We ran RPBE//r²SCAN+rVV10 on the etch step COF2(g) → COF (near the surface, with no covalent bond to it) + F (on 3 Mo) (COF2 breaking its C-F bond) on S-deficient monolayer MoS2 lacking one in 16 of the top-layer S atoms (A_cell = 1.40 nm²) (remark: not checked against measurements) and found that its pre-reaction adsorption energy (negative = favorable) is 0.13 eV and its product energy relative to the separated reactants is 1.57 eV.
We ran rev-vdW-DF2//r²SCAN+rVV10 on the reaction Cl(g) + H* → HCl(g) (abstraction by a radical) at a surface Si atom on H-covered 3C-SiC(001) 2×1 surface (in-plane supercell area 1.52 nm²) (remark: not checked against measurements; an electron probably moves on adsorption; the surface has already gained unpaired spins) and found that its adsorption energy prior to reaction, negative for binding is -1.34 eV.
When the etch step PF3(g) → F (on 2 Ga) + PF2 (on 1 Ga and 1 O), with the surface's Ga-O parted (PF3 breaking its P-F bond) on bare (010) surface of β-Ga2O3 (A_cell = 1.37 nm²) is calculated with rev-vdW-DF2//r²SCAN+rVV10 (remark: not checked against measurements; the adsorbed state is a chemically bound adduct; the path starts from an adduct; the surface is metastable, as it has a lower form), the pre-reaction adsorption energy (negative = favorable) is -0.93 eV.
When the reaction O-H* + InEt3 → O-InEt2* + C2H6 (first ligand exchange) on α-cristobalite SiO2(101) surface with 4.9 single silanol groups/nm² (A_cell = 1.63 nm²) is calculated with RPBE//r²SCAN+rVV10 (remark: not checked against measurements), the adsorption energy prior to reaction (negative values indicate binding) is 0.35 eV, the energy of the separated products relative to the separated reactants is -1.16 eV, the ΔE_rxn from separated reactants to products still adsorbed on the surface is -0.92 eV and the desorption energy E_des of the gaseous product is -0.23 eV.
When the etch step (*N)2(*NH)SiF + HF(g) → (*N)2SiF2···*NH2 (HF adding across the Si-N back bond (to *NH), with a neighbouring group of the surface as the proton's relay) on β-Si3N4(0001) with 6.0 OH and 6.0 NH per nm² (1.50 nm² cell) is calculated with HSE06-D3(BJ)//r²SCAN+rVV10 (remark: not checked against measurements; the surface is metastable, as it has a lower form), the pre-reaction adsorption energy (negative = favorable) is -0.56 eV.
We ran HSE06-D3(BJ)//r²SCAN+rVV10 on the reaction Al(CH3)3(g) → Al(CH3)2* + CH3* (dissociative adsorption; Al(CH3)2 goes to the Al rest atom and CH3 to the Al adatom) at an adatom and the nearest rest atom (bare Al and bare Al) on clean AlN(0001)-2×2 with Al adatoms (1.00 nm² cell) (remark: not checked against measurements) and found that its adsorption energy prior to reaction (negative values indicate binding) is -2.39 eV.
We ran RPBE//r²SCAN+rVV10 on the reaction Si2H6(g) + Cl* → SiH3* + SiH3Cl(g) (exchange with a surface group; the two bonds swap partners) at a surface Ge atom on Cl-passivated Ge(001)-(2×1) (in-plane supercell area 2.56 nm²) (remark: not checked against measurements) and found that its adsorption energy prior to reaction, negative for binding is 0.16 eV, its overall reaction energy, from separated reactants to separated products is -0.53 eV, its reaction energy to the adsorbed product state, referenced to the separated reactants, before desorption is 0.39 eV and its E_des of the gaseous product is -0.91 eV.
When the reaction PH2C(CH3)3(g) → PHC(CH3)3* + H* (dissociative adsorption) at facing atoms of two dimer rows (bare Si and bare Si) on clean Si(001)-2×1 (2.36 nm² cell) is calculated with RPBE//r²SCAN+rVV10 (remark: not checked against measurements), the adsorption energy prior to reaction, negative for binding is -0.84 eV.
When the reaction C2H4(g) → C2H4* (addition to dangling bonds; one C atom bonds to each site) at two top atoms that face each other across a trough (bare C and bare C) on (110) surface of diamond covered with hydrogen except at the reaction site (in-plane supercell area 1.07 nm²) is calculated with RPBE//r²SCAN+rVV10 (remark: not checked against measurements), the adsorption energy prior to reaction, negative for binding is 0.20 eV and the reaction energy from separated reactants to product is -2.46 eV.
When the reaction AsH3(g) + Cl* → AsH2* + HCl(g) (exchange with a surface group; the molecule's H atom bonds to the surface group's Cl atom, and the rest of the molecule stays on the surface) at a surface Ga atom on otherwise bare GaAs(001)-c(4×4)α surface (H-capped neighbouring As, middle dimer of the block, lateral cell 1.28 nm²) is calculated with r²SCAN+rVV10 (remark: not checked against measurements), the adsorption energy prior to reaction, negative for binding is -0.68 eV, the overall reaction energy, from separated reactants to separated products is 0.46 eV and the reaction energy to the adsorbed product state, referenced to the separated reactants, before desorption is 0.65 eV.
We ran ωB97M-V//r²SCAN+rVV10 on the etch step *Al + *OH + HI(g) → *Al-I + H2O(g) (HI turning OH into H2O) on amorphous Al2O3 with an OH coverage of 7.2 nm⁻² (1.11 nm² slab cell) (remark: not checked against measurements; one patch of a glass that a learned potential made; the surface is metastable, as it has a lower form) and found that its pre-reaction adsorption energy, negative for a bound state is -0.41 eV and its ΔE (separated reactants → separated products, best site) is -0.44 eV.
When the reaction O-H* + ZnCl2 → O-ZnCl* + HCl (first ligand exchange) on monoclinic HfO2(-111) hydroxylated to 2.3 terminal OH/nm² and 2.3 bridging OH/nm² (A_cell = 1.31 nm²) is calculated with r²SCAN+rVV10 (remark: not checked against measurements), the adsorption energy prior to reaction (negative values indicate binding) is -2.64 eV, the energy of the separated products relative to the separated reactants is 0.31 eV, the energy of the separated products relative to the separated reactants for the best site identified is -0.23 eV, the ΔE_rxn from separated reactants to products still adsorbed on the surface is -0.41 eV and the desorption energy E_des of the gaseous product is 0.71 eV.
When the reaction CCl4(g) → CCl3* + Cl* (dissociative adsorption; CCl3 goes to the Sb atom and Cl to the Ga atom) at two bonded surface atoms (bare Ga and bare Sb) on unpassivated clean GaSb(110) surface (in-plane supercell area 1.58 nm²) is calculated with ωB97M-V//r²SCAN+rVV10 (remark: not checked against measurements), the adsorption energy prior to reaction, negative for binding is -0.51 eV and the reaction energy from separated reactants to product is -2.22 eV.
When the etch step XeF2(g) → 2 F (each on 1 In) + Xe (near the surface, with no covalent bond to it) (XeF2 breaking its Xe-F bond) on clean InP(110) slab (1.47 nm² slab cell) is calculated with RPBE//r²SCAN+rVV10 (remark: not checked against measurements), the pre-reaction adsorption energy, negative for a bound state is -0.15 eV and the reaction energy relative to the separated reactants is -2.95 eV.
We ran r²SCAN+rVV10 on the ligand transfer O* + TaF5 → O-TaF4* + F*, which hands F to a top Mo atom (originally bonded to 6 O) on bare α-MoO3(010) (1.29 nm² cell) (remark: not checked against measurements; the slab may be too thin) and found that its pre-reaction adsorption energy, negative for a bound state is -0.80 eV and its lowest reaction energy found among the sites, separated reactants to product is -0.29 eV.
When the reaction GeH2(g) + H* → GeH3* (insertion in a surface bond) at a surface Sn atom next to Ge on H-covered Ge(001)-2×1 (2.56 nm² cell) is calculated with RPBE//r²SCAN+rVV10 (remark: not checked against measurements), the adsorption energy prior to reaction, negative for binding is -0.44 eV and the reaction energy from separated reactants to product is -1.96 eV.
We ran RPBE//r²SCAN+rVV10 on the reaction CCTBA → CO* + C11H10Co2O5* (dissociative adsorption) on adsorbate-free Co(0001) (in-plane supercell area 0.84 nm²) (remark: not checked against measurements) and found that its adsorption energy prior to reaction, negative for binding is 0.23 eV, its reaction energy from separated reactants to product is 0.24 eV and its energy of the product at the best site found, relative to the separated reactants is -0.75 eV.
When the etch step (*C)3Si• + CH3Cl(g) → (*C)3SiCl + CH3(g) (the dangling bond taking Cl from CH3Cl) on 4H-SiC(0001), with one H on each top Si atom (0.98 nm² cell) is calculated with RPBE//r²SCAN+rVV10 (remark: not checked against measurements; on the hexagonally stacked one of this polytype's two terraces), the pre-reaction adsorption energy (negative = favorable) is 0.08 eV, the energy of the separated products relative to the separated reactants is -0.63 eV, the E(adsorbed products) − E(separated reactants) is -0.61 eV and the desorption energy of the gas-phase product is -0.03 eV.
When the ligand transfer F* + SOCl2 → Cl* + SOFCl, which hands Cl to a top La atom (originally bonded to 9 F) on LaF3(0001) (1.33 nm² cell) is calculated with RPBE//r²SCAN+rVV10 (remark: not checked against measurements), the pre-reaction adsorption energy, negative for a bound state is 0.14 eV, the net reaction energy including product desorption, relative to the separated reactants is 0.07 eV, the reaction energy to the adsorbed products, referenced to the separated reactants, excluding desorption is 0.30 eV and the desorption energy (E_des) of the gas-phase product is -0.23 eV.
When the ligand transfer F* + SiFCl3 → Cl* + SiF2Cl2, which hands Cl to a top Zr atom (originally bonded to 6 F) on β-ZrF4 (100) surface (1.54 nm² slab cell) is calculated with ωB97M-V//r²SCAN+rVV10 (remark: not checked against measurements), the pre-reaction adsorption energy, negative for a bound state is -0.74 eV, the reaction energy to the adsorbed products, referenced to the separated reactants, excluding desorption is -0.64 eV and the reaction energy from the separated reactants to the separated products, in the surface's lowest form found is -0.26 eV.
When the reaction OH* + tBuOH → OtBu* + H2O (surface group's replacement) on hydroxylated anatase TiO2(001), with 4.7 terminal OH per nm² (1.28 nm² cell) is calculated with RPBE//r²SCAN+rVV10 (remark: not checked against measurements), the adsorption energy prior to reaction, negative for binding is -0.28 eV, the overall reaction energy, from separated reactants to separated products is 0.15 eV, the reaction energy to the adsorbed product state, referenced to the separated reactants, before desorption is 0.58 eV and the E_des of the gaseous product is -0.43 eV.
When the reaction AsH2C(CH3)3(g) + Cl* → AsHC(CH3)3* + HCl(g) (exchange with a surface group; the molecule's H atom bonds to the surface group's Cl atom, and the rest of the molecule stays on the surface) at a surface Al atom on AlAs (110) surface, otherwise clean (As-H at a neighbouring site, 1.36 nm² periodic surface cell) is calculated with r²SCAN+rVV10 (remark: not checked against measurements), the adsorption energy prior to reaction, negative for binding is -1.21 eV and the overall reaction energy, from separated reactants to separated products is 1.29 eV.
When the reaction NH3(g) + CH3* → NH2* + CH4(g) (exchange with a surface group; the molecule's H atom bonds to the surface group's C atom, and the rest of the molecule stays on the surface) at a surface In atom next to N on GaN (10-10) surface, otherwise clean (N-H at a neighbouring site, 1.32 nm² periodic surface cell) is calculated with HSE06-D3(BJ)//r²SCAN+rVV10 (remark: not checked against measurements), the adsorption energy prior to reaction, negative for binding is -1.62 eV, the overall reaction energy, from separated reactants to separated products is -0.56 eV, the reaction energy to the adsorbed product state, referenced to the separated reactants, before desorption is -0.86 eV and the E_des of the gaseous product is 0.29 eV.
We ran RPBE//r²SCAN+rVV10 on the reaction N-H* + GaMe3 → N-GaMe2* + CH4 (first ligand exchange) on TiN(111), with a full layer of NH in the places of the next N (0.93 nm² cell) (remark: not checked against measurements) and found that its adsorption energy prior to reaction, negative for binding is 0.37 eV, its overall reaction energy, from separated reactants to separated products is -0.29 eV, its reaction energy to the adsorbed product state, referenced to the separated reactants, before desorption is -0.16 eV and its E_des of the gaseous product is -0.13 eV.
When the reaction GeH4(g) → GeH3* + H* (dissociative adsorption; GeH3 goes to the In atom and H to the As atom) at two bonded surface atoms (bare In and bare As) on unpassivated clean InAs(110) surface (in-plane supercell area 1.57 nm²) is calculated with ωB97M-V//r²SCAN+rVV10 (remark: not checked against measurements), the adsorption energy prior to reaction, negative for binding is -0.37 eV, the reaction energy from separated reactants to product is -0.21 eV and the energy of the product at the best site found, relative to the separated reactants is -0.57 eV.
When the reaction O-H* + SnMe(NMe2)3 → O-SnMe(NMe2)2* + HNMe2 (first ligand exchange) on hydroxylated rutile SnO2(110) with 4.7 terminal OH and 4.7 μ-OH per nm² (in-plane supercell area 1.29 nm²) is calculated with r²SCAN+rVV10 (remark: not checked against measurements; sensitive to the slab's thickness), the adsorption energy prior to reaction, negative for binding is -1.08 eV, the overall reaction energy, from separated reactants to separated products is -1.15 eV, the ΔE_rxn from the separated reactants to the separated products, at the most favourable site found is -1.31 eV, the reaction energy to the adsorbed product state, referenced to the separated reactants, before desorption is -1.81 eV and the E_des of the gaseous product is 0.66 eV.
When the ligand transfer F* + SnCl4 → Cl* + SnFCl3, which hands Cl to a top Li atom (originally bonded to 5 F) on (100) LiF surface (1.18 nm² slab cell) is calculated with HSE06-D3(BJ)//r²SCAN+rVV10 (remark: not checked against measurements), the pre-reaction adsorption energy, negative for a bound state is -0.78 eV and the net reaction energy including product desorption, relative to the separated reactants is 0.53 eV.
We ran r²SCAN+rVV10 on the ligand transfer F* + BBr3 → Br* + BFBr2, which hands Br to a top Al atom (originally bonded to 6 F) on α-AlF3(01-12) at its sixfold site (1.92 nm² cell) (remark: not checked against measurements) and found that its pre-reaction adsorption energy, negative for a bound state is -1.14 eV, its net reaction energy including product desorption, relative to the separated reactants is -0.31 eV, its reaction energy to the adsorbed products, referenced to the separated reactants, excluding desorption is -1.38 eV and its desorption energy (E_des) of the gas-phase product is 1.07 eV.
When the reaction N2H4(g) + Cl* → N2H3* + HCl(g) (exchange with a surface group; the molecule's H atom bonds to the surface group's Cl atom, and the rest of the molecule stays on the surface) at a surface Ga atom on GaN(0001) with co-adsorbed H on surrounding sites (0.75 ML H coverage, H on an adjacent Ga, 1.05 nm² surface cell) is calculated with ωB97M-V//r²SCAN+rVV10 (remark: not checked against measurements), the adsorption energy prior to reaction, negative for binding is -2.53 eV and the overall reaction energy, from separated reactants to separated products is -0.20 eV.